Simulation summary

Q: What does r2SCAN+D3(BJ) give for Zn4O3S (I-42m)?
A: The atomic volume is 13.3 Å3/atom.

Task: estimate the PET-OMat-S (machine-learned potential) result for Na2ScInCl6 (#146).
Answer: atomic volume 28.3 Å3/atom

Task: estimate the LDA result for Al2AsSb (#156).
Answer: atomic volume 25.3 Å3/atom

Q: What does GFN1-xTB (tight binding) give for Al4NAs3 (#38) (ε_biax = +3% in the (010) plane) (remark: doubtful: it relaxed to a cell whose proportions differ from the given one's by over 8%)?
A: The atomic volume is 19.0 Å3/atom.

Task: estimate the r2SCAN+D3(BJ) result for ZrTaSeTe3 (#156).
Answer: atomic volume 27.5 Å3/atom

Task: estimate the PET-MAD-S 1.6 (machine-learned potential) result for La2InSi2 (#71).
Answer: atomic volume 25.2 Å3/atom

Q: What does BEEF-vdW give for Sn3VS7Te (#156) (remark: doubtful: it relaxed to a cell whose proportions differ from the given one's by over 8%)?
A: The atomic volume is 25.3 Å3/atom.

Q: What does PBEsol give for ScGa3Al4N8 (P3m1)?
A: The atomic volume is 11.3 Å3/atom.

Q: What does r2SCAN give for TaRh (P4/mmm)?
A: The atomic volume is 15.6 Å3/atom.

Q: What does MACE-MPA-0 (machine-learned potential) give for NaTaN2 (#166) (P = 7.5 GPa)?
A: The atomic volume is 11.7 Å3/atom.

Task: estimate the PBEsol result for BaSrPb2O6 (Imm2).
Answer: atomic volume 15.2 Å3/atom

Task: estimate the rev-vdW-DF2 result for Cd2SCl2 (#164).
Answer: atomic volume 23.1 Å3/atom

Task: estimate the vdW-DF2 result for Mg2NiCu (#225).
Answer: atomic volume 15.5 Å3/atom

Q: What does PBEsol give for FeNi3Al4 (#123) (ε_biax = -2.4% in the (100) plane)?
A: The atomic volume is 11.4 Å3/atom.

Q: What does PBEsol give for BaMg2S3 (#71)?
A: The atomic volume is 22.5 Å3/atom.

Task: estimate the PET-OMat-S (machine-learned potential) result for Sc2AsTe (#194) (ε_biax = -2% in the (0001) plane).
Answer: atomic volume 22.5 Å3/atom